Compound; Case; Theory; Remark; Result
am-InGaZnO4; "Ga atom (bonded to 4 O; 3.92 Å from the defect) at an O vacancy holding two H (charge 0; as two H on metals; the missing O was bonded to 3 In and 1 Zn; nearest metals In at 2.1 Å, In at 2.3 Å, Zn at 2.3 Å, In at 2.4 Å and Zn at 2.9 Å)"; r²SCAN; "such values missed their lab check; a learned potential made the glass; includes a lasting rearrangement of the glass"; "C_Q(⁷¹Ga) -7.6 MHz; asymmetry parameter η of the electric field gradient tensor 0.39"
amorphous In-Ga oxide (In:Ga = 1:5); Ga atom (bonded to 4 O at 1.79 to 1.90 Å), defect-free, quenched sample 1; LAK on r²SCAN geometries; "such values missed their lab check; a learned potential made the glass"; C_Q(⁷¹Ga) -22.8 MHz
amorphous In-Ga-Zn oxide (In:Ga:Zn = 3:1:1); "Ga atom (bonded to 4 O; to 5 O without the defect; 3.86 Å from the defect) at interstitial H (charge +1; as a hydroxyl; nearest metals Ga at 2.6 Å, In at 2.6 Å, In at 2.6 Å, In at 3.0 Å and Zn at 3.2 Å)"; r²SCAN; "such values missed their lab check; a learned potential made the glass"; "C_Q(⁷¹Ga) 8.2 MHz; asymmetry parameter η of the electric field gradient tensor 0.54"
amorphous In-Ga oxide (In:Ga = 1:2); Ga atom (bonded to 5 O at 1.85 to 2.02 Å), defect-free, quenched sample 1; LAK on r²SCAN geometries; "such values missed their lab check; a learned potential made the glass; the sign means little, as η is near 1"; C_Q(⁷¹Ga) 10.5 MHz
a-InGaZnO (In:Ga:Zn = 1:4:1); Ga atom (bonded to 5 O at 1.84 to 2.15 Å), pristine, quenched model 2; r²SCAN; "such values missed their lab check; a learned potential made the glass"; "C_Q(⁷¹Ga) -19.9 MHz; asymmetry parameter η of the electric field gradient tensor 0.63"
a-InGaZnO (In:Ga:Zn = 2:1:2); "Ga atom (bonded to 4 O; 4.00 Å from the defect) at interstitial H (charge +1; as a hydroxyl; nearest metals Ga at 2.3 Å, Zn at 2.5 Å, In at 2.5 Å, Ga at 2.6 Å and Zn at 2.9 Å)"; LAK on r²SCAN geometries; "such values missed their lab check; a learned potential made the glass"; C_Q(⁷¹Ga) 18.4 MHz
amorphous Ga-Zn oxide (Ga:Zn = 5:1); "Ga atom (bonded to 5 O; 3.82 Å from the defect) at interstitial H (charge -1; as a hydroxyl; nearest metals Ga at 2.4 Å, Ga at 2.4 Å, Zn at 2.9 Å, Ga at 2.9 Å and Ga at 3.3 Å)"; HSE06 on r²SCAN geometries; "such values missed their lab check; a learned potential made the glass; metals trap two of the electrons, and in HSE06 such forms are almost never as stable as charge +1"; C_Q(⁷¹Ga) 10.5 MHz
a-Ga-Zn-O (cation ratio Ga:Zn = 1:2); Ga atom (bonded to 4 O at 1.84 to 1.87 Å), pristine, quenched model 1; LAK on r²SCAN geometries; "such values missed their lab check; a learned potential made the glass"; C_Q(⁷¹Ga) 8.7 MHz